Task: estimate the PET-MAD-S 1.6 (machine-learned potential) result for TiGeSi (Fdd2, no. 43).
Answer: volume 15 Å³ per atom

Task: estimate the PBE result for NaHg2SI (P4/mmm, no. 123).
Answer: density 6.093 g/cm³, mean distance to the nearest neighbour 2.907 Å, lattice constant a 5.308 Å, lattice constant c 5.641 Å, mean distance from Na to its 2 nearest neighbours 2.821 Å and mean distance from Hg to its 2 nearest neighbours 2.654 Å

Task: estimate the PBEsol result for a (100)-oriented MnFe6 surface (C2/m, no. 12) (film thickness 8.9 Å).
Answer: net moment 2.3 μB per atom

Q: What does r²SCAN give for a sheet of YCI?
A: The work function is 4.4 eV.

Task: estimate the LDA result for Zr substituting for Ti in HfTiVN3 (P-3m1) (25% Zr).
Answer: density of states within about 0.4 eV of the Fermi level 0.526 states/eV per atom

Task: estimate the LDA result for a (111)-oriented cubic Li2S surface (film thickness 6.6 Å).
Answer: ionization potential 4.9 eV

Task: estimate the HSE06@PBE result for Cd2ZnSSe2 (Cm, no. 8).
Answer: calculated band gap 1.6 eV

Q: What does PBEsol give for the (010) surface of PtPdGe2 (Pmn21) (5.7 Å film)?
A: The surface energy is 1.5 J/m².